First-principles data

When a substrate-free film of 7 cation layers cut parallel to (0001) from a wurtzite-type AlN crystal (P63mc) (2×2 cell, with 3 × (OH⁻ added on the positive face and H⁺ added on the negative face), doped with 1 La for Al per 33 Å² cell, dopants in the outermost cation layer at the polarization's negative face) is calculated with r2SCAN+rVV10 (remark: not checked against measurements; includes a lasting rearrangement of the host), the ⟨ECoN⟩ of La is 2.7, the average bond length d_avg at the La site is 2.200 Å, the mean Bader charge qB of lanthanum is 1.72 e and the average change in bond vectors far from the dopants is 0.00 Å.
When a substrate-free HfO2 film with a thickness of 6 cation layers, cut parallel to the (111) plane of the polar Pca21 crystal (polar axis c, 1×2 cell, with 2 × (OH⁻ added on the positive face and H⁺ added on the negative face), doped with 2 La for Hf and 1 O vacancy per 90 Å² cell, dopants in the outermost cation layer at the polarization's positive face) is calculated with r2SCAN+rVV10 (remark: not checked against measurements), the ⟨ECoN⟩ of La is 6.15, the average bond length d_avg at the La site is 2.438 Å, the mean Bader charge qB of lanthanum is 2.19 e, the shortest La–La distance is 7.22 Å, the shortest La–V_O distance is 3.48 Å and the average change in bond vectors far from the dopants is 0.00 Å.